First-principles data

- Ba6HfO8 [Fm-3m]: MACE-MPA-0 (machine-learned potential) average volume per atom 21.3 Å³ per atom